Computed values

When the (001) facet of orthorhombic Co3FeGe (Cmcm) (film 7.9 angstroms in thickness) is calculated with HSE06 hybrid DFT, the magnetic moment is 1.7 μB/atom.